| Formula | Symmetry | Functional | Volume per atom [Å³ per atom] |
|---|---|---|---|
| CaIr4Ga4 | P4/mmm | DFT (r2SCAN) | 16.4 |